Calculated properties

- YIrAl (#62): revTPSS ΔHf -0.86 eV per atom
- Ta2MoO6 (#162): r²SCAN+U theoretical energy band gap 0.25 eV
- Hf4Ge2Si4SbTe (Amm2): r2SCAN meta-GGA ⟨γ⟩_Wulff 0.66 J/m2, largest {hkl} Wulff area fraction 65 %, Wulff shape flatness 3.86, elongation ratio of the Wulff shape 1.09, equilibrium morphology sphericity 0.69, ΔEf (5 nm particle) -0.430 eV per atom
- wurtzite aluminum arsenide (#186): r2SCAN meta-GGA mass density 3.70 g/cm^3, energy relative to the most stable decomposition products 6 meV atom⁻¹, cohesive energy per atom 3.85 eV per atom [experimental value: AlAs (zincblende, F-43m): density 3.76 g/cm³ (calculated from lattice parameter), cohesive energy 774 kJ/mol (298 K, atomization enthalpy from thermochemical data)]
- Ca9Y2O12 (#12): HSE06 hybrid DFT magnetization M 0.00 μB/atom
- TaSiAs (#129): r2SCAN meta-GGA ΔHf -0.55 eV per atom
- Ba3AlO3NH2 (#64): G0W0@r²SCAN theoretical G₀W₀ quasiparticle band gap 5.17 eV
- CeNiGe3 (I4mm), (100) surface: DFT-LDA E_vac − EF 4.16 eV
- BaTiP2 (R-3m): r2SCAN meta-GGA magnetization M 0.00 μB/atom
- RhHg2(111) surface (#123): r²SCAN+rVV10 E_vac − EF 4.51 eV
- PdZr2N3(10-1) surface (#11): r2SCAN meta-GGA surface energy 1.22 J/m2
- Sn5Ta4O15 (#164): r2SCAN meta-GGA mass density 7.04 g/cm^3, energy relative to the most stable decomposition products 128 meV atom⁻¹, cohesive energy per atom 6.06 eV per atom